Calculated properties

a-HfO2 (6.7 OH/nm²), reaction [C3H3N2]H* + Hf(NMe2)4 → [C3H3N2]Hf(NMe2)3* + HNMe2 (Hf(NMe2)4 = tetrakis(dimethylamido)hafnium) at a full inhibitor layer of imidazole (bound by imidazole + OH* → C3H3N2* + H2O; 3.3 per nm²), less one molecule per cell,, lateral cell area 1.19 nm², under 10 Pa of gas by transition-state theory on r2SCAN+rVV10 (remark: not checked against measurements; an unconfirmed saddle; one patch of a glass that a learned potential made; other bonds change too; with estimated vibrations) → log10 of the site-normalized net reaction rate in s⁻¹ at 150 °C, with competing channels neglected 4.1, log10 of the site-normalized net reaction rate in s⁻¹ at 250 °C, with competing channels neglected 4.1, log10 of the site-normalized net reaction rate in s⁻¹ at 350 °C, with competing channels neglected 4.0